Computed values

We ran HSE06 on r2SCAN+rVV10 geometries on antipolar orthorhombic (Pbca) Hf0.5Zr0.5O2 with Ce on 12.5% of the cation sites (clamped to the polar phase's (111) plane at -2% biaxial strain, in its own lowest orientation, one quasi-random Hf14Zr14Ce4O64 cell) (remark: not checked against measurements) and found that its calculated energy gap (counting any defect levels) is 4.09 eV.
When a surface O atom (bonded to Si, and to Ti of the adsorbate; level with the adsorbate-free surface's top heavy atom) beside the adsorbed product of the step O-H* + Ti(NMe2)4 → O-Ti(NMe2)3* + HNMe2 on OH/4H-SiC(0001) (1 OH on every top-layer Si) (adsorbate coverage of 1.02 per nm²) is calculated with r2SCAN on r2SCAN+rVV10 geometries (remark: an idealized termination; the product may have lower forms), the net Bader charge of the oxygen atom in the ground state is -1.46 e and the Q_Bader of O (final state, incl. core-hole charge) is -0.87 e.
We ran r2SCAN+rVV10//rev-vdW-DF2 on an atomic C adsorbate on the Al termination of RuAl(100) after preadsorption of CO to a surface density of 11.2 per nm² (supercell area of 1.07 nm²) (remark: the same calculation in rev-vdW-DF2 missed its lab check on clean surfaces; an adsorbed state may be short-lived) and found that its formation energy w.r.t. CH4(g) + H2(g) is 3.39 eV and its adsorption energy relative to that on the clean surface (positive = destabilized) is 0.51 eV.
When In_Zn–N_Se in zinc-blende ZnSe (F-43m) (charge 0, C3v symmetry, local vibrational mode: the highest of 2, mainly a stretch of In-N) is calculated with r²SCAN, the fraction of the mode's kinetic energy localized on the defect's N atom is 0.94, the normalized kinetic energy distribution (KED) weight in the mode for a neighboring In atom 2.13 Å away from the defect's N is 0.04 and the angular deviation from ⟨111⟩ of the motion of the nitrogen atom in the defect is 0 deg.